Simulation summary

SrZr2N3 (space group P-3m1) / r2SCAN / ρ(300 K) 39.0 micro-ohm cm
Hf2B2N (space group R-3m) / r2SCAN / ρ(300 K) 10.7 micro-ohm cm
Al4AuCu (space group P4/mmm) / r2SCAN / ρ(300 K) 6.6 micro-ohm cm
TiZr2B6 (space group P6/mmm) / PBEsol / ρ(300 K) 5.9 micro-ohm cm
AgIr2HfMg2 (space group P4/mmm) / r2SCAN / ρ(300 K) 9.3 micro-ohm cm
SiB4As3 (space group I-42m) / PBEsol / ρ(300 K) 12.5 micro-ohm cm
InNi2P (space group Pmmn) / PBEsol / ρ(300 K) 23.1 micro-ohm cm
Cu4KS3 (space group P4/mmm) / PBEsol / ρ(300 K) 64.4 micro-ohm cm [expt.: resistivity 244 μΩ cm (polycrystal, 298 K, conductivity, pressed pellet)]
InTi2N MAX phase / r2SCAN / ρ(300 K) 33.7 micro-ohm cm
Ag3SF2 (space group Immm) / r2SCAN / ρ(300 K) 76.9 micro-ohm cm
Cu3Nb4ZrSc (space group P4/nmm) / r2SCAN / ρ(300 K) 51.9 micro-ohm cm
Sn2Cu3Sb (space group P63/mmc) / r2SCAN / ρ(300 K) 10.2 micro-ohm cm
Be3Ni4Si2 (space group R-3m) / r2SCAN / ρ(300 K) 10.2 micro-ohm cm
Zr2ScN3 (space group P63mc) / r2SCAN / ρ(300 K) 30.5 micro-ohm cm
GaHf2C (space group P63/mmc) / r2SCAN / ρ(300 K) 19.3 micro-ohm cm
YCoC2 (space group Amm2) / r2SCAN / ρ(300 K) 58.5 micro-ohm cm